Formula, Space group, Theory, Result
Na2O7Si2Zn2, Ama2, DFT-r2SCAN, calculated E_g 4.06 eV
AlFeS7Tb3, P6_3, DFT-r2SCAN, principal component of the electric field gradient at the iron site 15.4 ×10²¹ V/m²; asymmetry parameter η of the Fe EFG tensor 0.09; principal component of the electric field gradient at the aluminum site -0.21 ×10²¹ V/m²; asymmetry parameter η of the Al EFG tensor 0.37; magnitude of C_Q(Al) 0.743 MHz; frequency of the uppermost Al NQR line 0.217 MHz